Compound; Symmetry; Functional; Result
φ-AgIn2; I4/mcm; DFT-r2SCAN; "Ag 4d projected DOS at the Fermi level (states/eV per Ag atom) 0.054; In 5s projected DOS at the Fermi level (states/eV per In atom) 0.10; In 5p projected DOS at the Fermi level (states/eV per In atom) 0.39"
PuSb (plutonium monoantimonide); Fm-3m; r2SCAN+rVV10; "CIE 1976 lightness 67; a* (CIELAB colour) 2; yellowness (b*) 6; CIELAB chroma 6"